{"formula": "the gas-phase reaction Cu(acnac) → Cu + acnac", "case": "acnac: 4-methylamino-3-penten-2-onato", "xc": "ωB97M(2)//PBE0-D3(BJ)", "remark": "not checked against measurements", "bond strength as the dissociation enthalpy at T = 298 K [kJ/mol]": 362.6}
{"formula": "amorphous multicomponent oxide with In, Ga and Zn cations in a mole ratio of 1:1:2", "case": "Ga atom (neighbours O at 1.83, 1.85 and 1.88 Å; nearest metal Ga at 2.97 Å; 1.94 Å from the defect) with the most spin in its sphere at an O vacancy (charge +1; the missing O was bonded to 1 Ga and 2 Zn; nearest metals Ga at 1.9 Å, Zn at 2.1 Å, Zn at 2.5 Å, Zn at 3.2 Å and Ga at 3.3 Å)", "xc": "r2SCAN", "remark": "not checked against measurements; a learned potential made the glass; this method's Ga and In couplings were 30 to 70% too small in two measured radicals; the isotropic part lacks core polarization; this form is never the stable one in HSE06", "⁶⁹Ga isotropic hyperfine coupling constant [MHz]": 1884, "⁶⁹Ga principal hyperfine coupling (smallest in magnitude) [MHz]": 1816, "intermediate-magnitude principal component of the gallium-69 hyperfine interaction [MHz]": 1817, "⁶⁹Ga hyperfine principal value (largest in magnitude) [MHz]": 2020}
{"formula": "product complex of the gas-phase protolysis NiCp2 + HI → NiCpI + CpH", "case": "triplet state", "xc": "ωB97X-D3(BJ)", "entropy difference ΔS vs. free reactants (298 K, 1 bar) [J/(mol K)]": -110.0, "Hirshfeld partial charge summed over the first reactant's atoms [e]": 0.27, "α minus β electron population on the first reactant's atoms": 1.87}
{"formula": "Cl-for-Se substitution in suspended single-layer SnSe with puckered (phosphorene-like) structure", "xc": "r2SCAN+rVV10+SOC", "remark": "depends on the cell's size; the same atoms are lower as another defect; one charge is never the lowest in HSE06 (negative U); such values missed their lab check", "E(-1/0) - E_VBM [eV]": 0.94, "E_CBM - E(-1/0) [eV]": 0.36, "charge-state transition energy E(0/-1) on the absolute vacuum scale [eV]": -3.71}
{"formula": "polar orthorhombic (Pca21) HfO2", "case": "clamped to the polar phase's (011) plane at 0% biaxial strain, in its own lowest orientation", "xc": "HSE06 on r2SCAN+rVV10 geometries", "remark": "not checked against measurements", "ΔE relative to the polar Pca2_1 film [meV per formula unit]": 0.0}
{"formula": "non-crystalline In-Zn oxide of metal composition In:Zn = 5:1", "case": "O atom (bonded to 3 In and 1 Zn at 2.07 to 2.42 Å), pristine structure from quench run 1", "xc": "LAK on r2SCAN geometries", "remark": "such values missed their lab check; a learned potential made the glass", "oxygen-17 quadrupolar coupling C_Q [MHz]": 3.36}
{"formula": "trimolybdenum silicide (Mo₃Si)", "sg": "Pm3̄n", "case": "free-standing 0.78 nm thick (110) film, 9-layer slab, Si-terminated on both sides", "xc": "RPBE on rescaled r2SCAN geometries", "remark": "not checked against measurements", "energy per atom relative to the bulk crystal at 0 K (excess atoms referenced to diamond-structure Si) [eV per atom]": 0.340, "0 K surface excess energy per nominal area with a diamond-cubic silicon reservoir for off-stoichiometric atoms [J/m^2]": 1.43}
{"formula": "a-SiO₂ with an OH site density of 4.1 sites/nm²", "case": "reaction C8H11O2Si* + H2 → C8H12O2Si + H* at a full inhibitor layer of trimethoxy(phenyl)silane (bound by SiPh(OMe)3 + H* → SiC8H11O2* + CH4O; 2.1 per nm²), supercell area 1.45 nm², p_gas = 10 Pa", "xc": "transition-state theory on rev-vdW-DF2//r2SCAN+rVV10", "remark": "r2SCAN+rVV10 missed its lab check on layers' densities and losses; one patch of a glass that a learned potential made; the slab has a lower form", "log10 of the net rate per site in s⁻¹ at 150 °C, ignoring competing reactions": -27.9, "log10 of the net rate per site in s⁻¹ at 250 °C, ignoring competing reactions": -22.1, "log10 of the net rate per site in s⁻¹ at 350 °C, ignoring competing reactions": -18.2, "log10 of the net rate per site in s⁻¹ at 450 °C, ignoring competing reactions": -15.4}
{"formula": "indium(III) arsenide (InAs)", "sg": "F4̄3m", "case": "Frank partial of vacancy type, b = 1/3⟨111⟩, line direction ⟨110⟩, stacking fault on (111), lowest-energy core structure found, dislocation dipole array with core separation 16 Å", "xc": "r2SCAN", "remark": "the same calculation in HSE06 missed its lab check; the cell has little or no gap, so it may not be converged; bands overlap or are partly filled", "highest occupied level relative to the bulk VBM, over both cores (bulk band gap 0.08 eV) [eV]": 0.33, "E_LUMO − E_VBM(bulk), lowest over both cores (bulk E_g = 0.08 eV) [eV]": 0.33}
{"formula": "one Nb atom adsorbed on Si(111) with each topmost Si atom capped by a single H", "case": "with any surface reaction taken into account", "xc": "rev-vdW-DF2", "remark": "the same calculation in r2SCAN+rVV10 missed its lab check; it reacts with the surface, and a lower structure may well be missing; the program warned about an electronic state", "energy required to remove the adatom from the surface to vacuum as a free atom [eV]": 3.92}
{"formula": "free-electron attachment to gas-phase In(O₂CH) producing the atomic indium anion and neutral O₂CH", "xc": "r2SCAN-D4//ωB97X-D3(BJ)", "remark": "not checked against measurements; an atom's spin-orbit lowering may be too small", "thermodynamic threshold (T = 0 K) [eV]": 3.79}
{"formula": "InGaZnO₄ with an amorphous structure", "case": "Ga atom (with a share of the trapped electrons; neighbours O at 1.89 and 1.95 Å; H at 1.62 Å; nearest metal In at 2.61 Å; 1.59 Å from the defect) at an O vacancy holding one H (charge -1; as H on metal; the missing O was bonded to 1 In, 1 Ga and 1 Zn; nearest metals In at 1.5 Å, Ga at 1.6 Å, Ga at 2.6 Å, Ga at 3.5 Å and Ga at 3.6 Å)", "xc": "HSE06 on r2SCAN geometries", "remark": "such values missed their lab check; a learned potential made the glass; the structure isn't a minimum in HSE06; metals trap two of the electrons, and in HSE06 such forms are almost never as stable as charge +1", "⁷¹Ga quadrupolar coupling constant C_Q [MHz]": -23.8, "asymmetry η_Q of the quadrupole coupling tensor": 0.81}
{"formula": "W(110) (clean surface)", "case": "reaction HfCp(OMe)3 → C8H13HfO3* + H* (by C-H scission; HfCp(OMe)3 = (cyclopentadienyl)trimethoxohafnium) at a full inhibitor layer of (dimethylamino)trimethylsilane (bound by SiMe3(NMe2) → SiC5H14N* + ½ H2; 2.0 per nm²), less one molecule per cell,, supercell area 1.48 nm², p_gas = 10 Pa", "xc": "transition-state theory on optB88-vdW//r2SCAN+rVV10", "remark": "not checked against measurements; other bonds change too; with estimated vibrations", "log10 of the net rate per site in s⁻¹ at 150 °C, ignoring competing reactions": 0.6, "log10 of the net rate per site in s⁻¹ at 250 °C, ignoring competing reactions": 2.9, "log10 of the net rate per site in s⁻¹ at 350 °C, ignoring competing reactions": 4.0}
{"formula": "interstitial Cl inside the layer in free-standing monolayer BiOCl", "xc": "dielectric-dependent range-separated hybrid r2SCAN", "remark": "a charge is only barely stable", "most stable charge state for E_F at midgap [e]": 1, "most positive stable charge state [e]": 2, "most negative stable charge state [e]": -1}
{"formula": "Mn on the Al site at the (101)[010] symmetric tilt grain boundary of θ-CuAl₂", "case": "number of solute atoms per unit GB area = 1.08 nm⁻²", "xc": "PBEsol", "remark": "not checked against measurements; a lower structure of the clean boundary exists", "segregation energy relative to the equivalent site in bulk CuAl₂ (negative if bound), most stable site [eV]": -0.06}
{"formula": "gaseous TiBr2⁻", "case": "quartet, anion of: titanium dibromide", "xc": "ωB97M-V//ωB97X-D3(BJ)", "remark": "a ground state's spin is unsure", "relative electronic energy of the doublet state (quartet = 0) [eV]": -0.08}
{"formula": "CF₃CO* → CCF₃* + O* on Ir(111)", "xc": "rev-vdW-DF2", "remark": "this method missed its lab check", "E_TS − E_IS, with the adsorbed reactant as initial state [eV]": 1.40}
{"formula": "aluminum oxide (Al₂O₃)", "sg": "R3̄c", "case": "rhombohedral, corundum-structured", "xc": "PBEsol", "cell length a [angstrom]": 4.775, "length of lattice vector c [angstrom]": 13.016, "experimental value": "a = 4.765, c = 12.982 Å (sapphire)"}
{"formula": "solid Ga2Br6", "case": "molecular crystal, space group P21/c, 2 formula units per primitive cell", "xc": "r2SCAN+rVV10//rev-vdW-DF2", "remark": "the same calculation in rev-vdW-DF2 missed its lab check on differences between like compounds; melting and decomposition are ignored; a very soft mode may overstate the entropy and pressure", "log₁₀[p_vap(25 °C)/Pa]": -0.6, "log₁₀[p_vap(50 °C)/Pa]": 0.6, "log₁₀[p_vap(100 °C)/Pa]": 2.6, "log₁₀[p_vap(150 °C)/Pa]": 4.2, "T_sub(P_vap = 1 Torr) [K]": 359}
{"formula": "4H-silicon carbide", "case": "gallium dopant on a carbon site, 4H phase, 1×10²⁰ cm⁻³ defects on C h sites, charge state -1, without free-carrier scattering, orientationally averaged", "xc": "HSE06 (partly with r2SCAN force constants) + T-matrix and Boltzmann transport", "remark": "the same calculation in r2SCAN missed its lab check on dopants that give free carriers", "phonon thermal conductivity at room temperature with the defect's mass mismatch but unchanged force constants [W/mK]": 218}
{"formula": "otherwise hydrogen-terminated Ge(110) surface", "case": "loss peak (mostly the Ge-H stretch of GeH bonded to three Ge) in the infrared difference spectrum (after less before, reacting groups only, field normal to the surface, 20 cm-1 line width) of the step GeH3* → GeH* + H2(g) (at two bonded surface atoms (Ge-GeH3 and Ge-H)), cell area 1.4 nm²", "xc": "r2SCAN+rVV10", "remark": "the product may have lower forms", "vibrational frequency in the harmonic approximation [cm⁻¹]": 2044}
{"formula": "bare (100) face of TiN", "case": "reaction Hf(MeCp)2Me(OMe) → C14H19HfO* + H* (by C-H scission, with the H going to the surface's N; Hf(MeCp)2Me(OMe) = methoxo(methyl)bis(methylcyclopentadienyl)hafnium), supercell area 1.16 nm², p_gas = 10 Pa", "xc": "transition-state theory on optB88-vdW//r2SCAN+rVV10", "remark": "r2SCAN+rVV10 missed its lab check on sticking probabilities; the product can fall back, so it assumes a further step that takes 1 s; with estimated vibrations", "log10 of the net rate per site in s⁻¹ at 150 °C, ignoring competing reactions": -12.8, "log10 of the net rate per site in s⁻¹ at 250 °C, ignoring competing reactions": -13.6, "log10 of the net rate per site in s⁻¹ at 350 °C, ignoring competing reactions": -14.2, "log10 of the net rate per site in s⁻¹ at 450 °C, ignoring competing reactions": -14.5}
{"formula": "N substituting for one Si atom at a depth of 2.8 Å in Si/Ti-terminated C54-TiSi₂(131)", "case": "lattice constants ordered a < b < c, nitrogen displaced from the site upon relaxation", "xc": "BEEF-vdW on rescaled rev-vdW-DF2 geometries", "remark": "the same calculation in rev-vdW-DF2 missed its lab check on pure metals", "E_form(N_Si) with respect to NH₃(g) − 3/2 H₂(g) and solid Si [eV]": 2.44, "segregation energy E_seg with respect to the same type of site at a depth of 4.6 Å (negative if this site is favoured) [eV]": -0.38}
{"formula": "aqueous conversion of [WO3F(OH)]²⁻ (distorted trigonal bipyramidal, singlet) to [WO2F(OH)3]²⁻ (octahedral, singlet)", "case": "any H2O consumed or released counted as liquid water", "xc": "r2SCAN-D4/SMD//B3LYP-D4 with no outer waters", "remark": "not checked against measurements", "ΔG° at 25 °C [kJ/mol]": 14.2}
{"formula": "the gas-phase dissociative ionization e⁻ + TiOF2 → TiF2 + O⁺ + 2 e⁻", "xc": "PBE0-D3(BJ)//ωB97X-D3(BJ)", "remark": "not checked against measurements", "thermodynamic threshold (T = 0 K) [eV]": 20.31}
{"formula": "elemental silver (Ag)", "sg": "Fm3̄m", "case": "free-standing 0.24 nm thick (111) film, 1 ML, T = 300 K, I ∥ [12̄1]", "xc": "PBEsol + non-self-consistent spin-orbit coupling on rescaled r2SCAN geometries", "remark": "not checked against measurements", "ballistic conductance per unit width G/W [G₀/nm]": 2.92, "ballistic conductance normalised to cross-sectional area [×10¹⁵ S/m²]": 0.966, "ballistic conductance per unit area relative to bulk": 1.09, "σ/σ_bulk in the constant relaxation time approximation with τ = τ_bulk": 1.17}
{"formula": "anatase TiO2 with 1 Mg for Ti and 2 interstitial H in 16 formula units", "case": "lowest arrangement found, stress-free, space group P1, the ideal anatase cell's axes a ≤ b", "xc": "LDA", "remark": "not checked against measurements; includes local shifts around the defects", "average polar displacement of Ti along a [angstrom]": 0.015, "average polar displacement of Ti along b [angstrom]": 0.003, "mean Ti polar displacement ⟨u_c⟩ [angstrom]": 0.002, "ionic polarization P_ion (nominal charges) [μC/cm²]": 2.0}
{"formula": "the aqueous cleavage of the Si-Br bond of Si(SiH3)3-Br (a cluster model of silicon after a halogen's etch) by water (helped by HF)", "case": "3 further explicit waters, etchant at 1 mol/L, associative path", "xc": "LC-ωPBE-D3(BJ)/SMD//B3LYP-D4", "remark": "this method missed its lab check; the change with temperature is unreliable; rough, as its top isn't a saddle", "log10 k (Eyring, per bond, k in s⁻¹, 80 °C, 1 M etchant)": 5.6}
{"formula": "gaseous Co(MeCp)(CO)2", "case": "name: dicarbonyl(methylcyclopentadienyl)cobalt", "xc": "ωB97M-V//ωB97X-D3(BJ)", "remark": "not checked against measurements; the double hybrid and the other functionals disagree; spin-contaminated", "adiabatic electron affinity EA_ad [eV]": 0.50, "E(neutral) − E(anion) at the anion's equilibrium geometry [eV]": 1.11}
{"formula": "hydroxylated m-ZrO₂(1̄11) at a bridging OH coverage of 4.5 nm⁻²", "case": "F atom (in ClF; bonded to Cl) of reacted ClF3 (split into ClF (on O) and 2 × F (on Zr)), at a coverage of 0.75/nm²", "xc": "PBEsol ΔSCF on r2SCAN+rVV10 geometries", "remark": "its lab check passed, but had no case like this; other products may be lower", "F 1s BE (vs. E_vac of the adsorbate-free surface, one-point calibration to experiment) [eV]": 688.21}
{"formula": "Ti3SiC2", "sg": "P63/mmc", "case": "Al on C's site", "xc": "optB86b-vdW on r2SCAN geometries", "remark": "not checked against measurements", "heat of solution of aluminum (references: bulk Al, diamond-phase carbon) [eV]": 5.50}
{"formula": "a-Ta₂O₅ with an OH site density of 4.7 sites/nm²", "case": "reaction aniline → NHPh* + H* (by N-H scission), supercell area 1.27 nm², p_gas = 10 Pa", "xc": "transition-state theory on ωB97M-V//r2SCAN+rVV10", "remark": "r2SCAN+rVV10 missed its lab check on sticking probabilities; one patch of a glass that a learned potential made; the product can fall back, so it assumes a further step that takes 1 s; the slab has a lower form; with estimated vibrations", "log10 of the net rate per site in s⁻¹ at 150 °C, ignoring competing reactions": -11.3, "log10 of the net rate per site in s⁻¹ at 250 °C, ignoring competing reactions": -9.4, "log10 of the net rate per site in s⁻¹ at 350 °C, ignoring competing reactions": -9.8, "log10 of the net rate per site in s⁻¹ at 450 °C, ignoring competing reactions": -10.4}